Calculated properties

Formula  System  Functional  Remark  Reaction enthalpy at 298 K [eV]
reaction 2 Al(CH3)3(g) + 5 MoO2I2(g) → Mo(s) + 4 MoOI2(g) + 2 AlI(g) + 6 CO(g) + 9 H2(g)  -  ωB97M-V with measured sublimation enthalpies  this method missed its lab check  12.25
reaction Ni(CH2CHCH2)Cp(g) + SiH2I2(g) → NiSi(s) + 8/5 CpH(g) + 1/5 H2(g) + 2 HI(g)  -  ωB97M-V with measured sublimation enthalpies and rev-vdW-DF2's formation energy of the solid  this method missed its lab check  -0.80
reaction RuOF4(g) + 1/2 CH3CH(CH3)OH(g) → Ru(s) + 3/2 CF2O(g) + 3/2 H2(g) + HF(g)  -  ωB97M-V with measured sublimation enthalpies  this method missed its lab check  -3.71
the reaction Rh(C2H4)2(acac)(g) + 3/4 chd(g) → Rh(s) + 5/4 C6H6(g) + 2 C2H4(g) + 2 CO(g) + 11/4 H2(g)  acac: acetylacetonate, chd: 1,3-cyclohexadiene  ωB97M(2) with measured sublimation enthalpies  the same calculation in ωB97M-V missed its lab check  1.90
net deposition reaction Ni(CO)4 (g) + 2 SiH3N(CH3)2 (g) -> NiSi2 (s) + 2 CH3NCH2 (g) + 4 CO (g) + 4 H2 (g)  -  ωB97M-V with measured sublimation enthalpies and rev-vdW-DF2's formation energy of the solid  this method missed its lab check  2.25
the reaction Ir(CH2CHCH2)3(g) + 9 HCOOH(g) → Ir(s) + 18 CO(g) + 33/2 H2(g)  -  ωB97M-V with measured sublimation enthalpies  this method missed its lab check  13.06
reaction Ti(N(CH3)2)3Cp(g) + 3 Al(CH3)3(g) → Al3Ti(s) + 3 CH3NCH2(g) + 7 C2H4(g) + 7/2 H2(g)  -  CCSD(T) with measured sublimation enthalpies and rev-vdW-DF2's formation energy of the solid  -  8.09